Simulation summary

Formula, Symmetry, Case, Theory, Interatomic distance of the most elongated Ti-Si neighbor pair at 17.5% applied shear strain [Å], Interatomic distance of the most elongated Ti-Si neighbor pair at 21% applied shear strain [Å], Interatomic distance of the most elongated Ti-Si neighbor pair at 22.8% applied shear strain [Å], Interatomic distance of the most elongated Ti-Si neighbor pair at 24.5% applied shear strain [Å], Interatomic distance of the most elongated Ti-Si neighbor pair at 25.4% applied shear strain [Å], Interatomic distance of the most elongated Ti-Si neighbor pair at 26.2% applied shear strain [Å]
Ti5Si3, P63/mcm, "Mn5Si3-type structure, in shear on (01-10) along [0001], other stresses relaxed", r2SCAN, 2.895, 2.985, 3.045, 3.113, 3.159, 3.228